Calculated properties

monoclinic NaOsO2F2 in P21/c was studied in r²SCAN, where its electric field gradient Vzz at Os equals -22.0 ×10²¹ V/m² and its Os quadrupolar asymmetry parameter ηQ equals 0.27.

Within r²SCAN, Cu2CdSiSe4 in Pmn21 is found to have a m* (hole polaron) of 0.68 m_0.

Within r2SCAN with HSE06 band edges, Nb_Ti in tetragonal ordered Zr0.75Ti0.25O2 in I-42m (growth conditions giving the lowest defect formation energy) (remark: further charges may be stable) is found to have a formation energy with the Fermi level at midgap of -1.01 eV.

Within r²SCAN, hexagonal Ca3Ag5F12 in P-62m is found to have a TC of 7.5 K, a spin-wave exchange stiffness D of 66 meV Å² and an A_exch of 0.09 pJ/m.

Within r²SCAN, Cu2MgSiS4 in I-42m (remark: signs depend on the cell's orientation) is found to have a bare electronic contribution to r41 of 0.01 pm/V and a bare electronic contribution to r63 of 0.01 pm/V.

a film of TaN(11-20) (P-62m) on rock-salt HoS(100) was studied in r2SCAN+rVV10, where its work function difference (film minus the substrate) equals 2.74 eV.

A vanadium self-interstitial in scheelite ScVO4 was studied in DD-RSH-CAM (remark: further charges may be stable), where its E(3+/+) - E_VBM equals 2.32 eV and its E_CBM - E(3+/+) equals 2.59 eV.

Within r2SCAN+rVV10 with HSE06 band edges, the As(0001)/single-layer Bi2Te3 contact (remark: this method failed a lab check: a barrier's change between two contacts, against spectra) is found to have an electron Schottky barrier of -0.721 eV and a hole Schottky barrier of 1.158 eV.